## ordered Ba0.5Sr0.5TiO3 in No. 44, substitutional vanadium impurity at the Ti site, site fraction 1/8
PBE results
net spin moment of the cell: 1.001 μB
largest spin moment on one atom: 0.790 μB

## alpha-WSi2
r²SCAN results
density of states within about 0.4 eV of the Fermi level: 0.103 states/eV per atom

## wurtzite LiF in No. 186, O_F, site fraction 1/18
PBEsol results
calculated widest gap near the Fermi level: 5.183 eV
calculated gap between filled and empty levels: 0.767 eV
experiment: undoped LiF (Fm-3m): band gap = 13.6 eV (direct)

## Pt2InAs in Pmn21
PET-OMAD-S (machine-learned potential) results
lowest optical phonon at the zone centre (negative if imaginary): 51.31 cm⁻¹